Calculated properties

Ta3Ni2Pt3 (Immm) / DFT-r2SCAN / formation energy: -0.53 eV per atom
Ta2CuGa3 (P63/mmc) / DFT-r2SCAN / quadrupole coupling size (Cu): 14.1 MHz / highest NQR line (Cu): 7.06 MHz / field gradient Vzz (Ga): -3.66 ×10²¹ V/m² / field gradient's asymmetry (Ga): 0.73 / quadrupole coupling size (Ga): 15.1 MHz / highest NQR line (Ga): 8.22 MHz
NaCa2CrCl8 (P2/m) / r²SCAN+U+rVV10 shifted to the HSE06 gap / refractive index at long wavelengths: 1.76 / electronic permittivity: 3.09 / refractive index at 589 nm: 1.79 / birefringence at long wavelengths: 0.020 / birefringence at 589 nm: 0.020 / Abbe number: 28
YSF (C2/m) / DFT-r2SCAN / field gradient Vzz (Y): -1.96 ×10²¹ V/m² / field gradient's asymmetry (Y): 0.55 / field gradient Vzz (S): -1.29 ×10²¹ V/m² / field gradient's asymmetry (S): 0.39 / quadrupole coupling size (S): 2.17 MHz / highest NQR line (S): 1.11 MHz
NaNbS2 (P63/mmc) / r²SCAN shifted to the HSE06 gap / refractive index at long wavelengths: 3.24 / electronic permittivity: 10.5 / refractive index at 589 nm: 4.59 / birefringence at long wavelengths: 0.858 / birefringence at 589 nm: 2.014 / onset of direct absorption at 1 per μm: 1.77 eV
VRhGa (P-62m) / DFT-r2SCAN / resistivity times mean free path along worst axis: 58.9 ×10⁻¹⁶ Ω m²
NH4AuBr3 (Pmc21) / r²SCAN+rVV10 / formation energy: -0.47 eV per atom
Sr7ZrN6 (Pbcn) / DFT-r2SCAN / mean Bader charge (Sr): 1.38 e / mean Bader charge (Zr): 2.07 e / mean Bader charge (N): -1.96 e